Compound & Space group & Method & Volume [Å³ per atom] \\
\hline
LaMg2N4Ta & I-42m, No. 121 & r2SCAN & 14.0 \\
Th2Mn6CoNiP24 & R-3 & r2SCAN & 14.4 \\
As6Ga2In4Sr3 & P6_3mc, No. 186 & r2SCAN & 27.2 \\
Bi12O20Sn & I23, No. 197 & HSE06 & 16.5 \\